TaZr<sub>2</sub> (P6/mmm, #191)
functional: HSE06
θ<sub>D</sub> from elastic constants: 264.5 K

MgH<sub>4</sub>O<sub>2</sub>Br<sub>2</sub> (C2/m, #12), cell parameters taken from MgH<sub>4</sub>O<sub>2</sub>I<sub>2</sub>
functional: r2SCAN
remark: without LO-TO splitting
top zone-centre optical mode: 3704 cm^-1

Rb<sub>3</sub>K<sub>2</sub>AgBiSb (R3m, #160)
functional: revPBE0
volume: 42.7 Å3/atom

Zn<sub>2</sub>SnSiN<sub>4</sub> (I-4, #82)
functional: LDA
remark: without LO-TO splitting
top zone-centre optical mode: 791 cm^-1

CdIn2Se4 (I4/m)
functional: r2SCAN
remark: without LO-TO splitting
top zone-centre optical mode: 235 cm^-1

ScZr<sub>3</sub>Sn<sub>2</sub> (P-4m2, #115)
functional: MACE-MPA-0 (machine-learned potential)
lowest zone-center optical phonon frequency (negative if imaginary): 59.99 cm^-1

Rb<sub>5</sub>CuSb<sub>2</sub> (R-3m, #166)
functional: PBEsol
remark: doubtful
static dielectric constant: 14.8

MgPb<sub>5</sub>ZnTe<sub>7</sub> (R3m, #160)
functional: PBEsol+D3
harmonic average of the effective mass of holes over crystal directions: 0.541 m_0

MnFe<sub>7</sub> (Fm-3m, #225), cell parameters taken from MnNi<sub>7</sub>
functional: PBEsol+DMFT
largest lasting magnetic moment of any d shell in the paramagnetic regime: 1.349 μ_B
largest instantaneous d-shell magnetic moment: 2.475 μ_B
quasiparticle mass renormalization: 2.399

TiPtAuAg (I-4m2, #119)
functional: r2SCAN
remark: doubtful: the average over energy may be far from the value at the Fermi level itself, and can even change the other way
density of states within about 0.2 eV of the Fermi energy: 0.745 states/eV per atom
Fermi-surface average of v<sub>F</sub>: 1.868 10⁵ m/s

Cd3Zn4Se7 (R3m), -2% biaxial strain in the (0001) plane
functional: MACE-MPA-0+D3(BJ) (machine-learned potential)
remark: without LO-TO splitting
top zone-centre optical mode: 236 cm^-1

Ge3SnO8 (Pmmm)
functional: PET-OMAD-S (machine-learned potential)
bulk modulus: 212 GPa

V<sub>2</sub>Fe (P-3m1, #164)
functional: MACE-MPA-0 (machine-learned potential)
G<sub>Hill</sub>: 77.44 GPa
Young's modulus E in the Hill approximation: 207.6 GPa
elastic stiffness constant C<sub>11</sub>: 318.4 GPa
elastic stiffness constant C<sub>12</sub>: 168.8 GPa
elastic stiffness constant C<sub>13</sub>: 161.7 GPa
elastic stiffness constant C<sub>33</sub>: 333.2 GPa

ScGaAl<sub>2</sub>N<sub>4</sub> (P3m1, #156)
functional: r2SCAN+D3(BJ)-ATM
harmonic average of the effective mass of holes over crystal directions: 0.841 m_0

MnAlSn (I4mm, #107)
functional: WC
calculated minimum direct energy gap: 0.461 eV

RbK2LaCl6 (R3), +4.5% uniaxial strain along [0001]
functional: r2SCAN
static dielectric constant: 5.1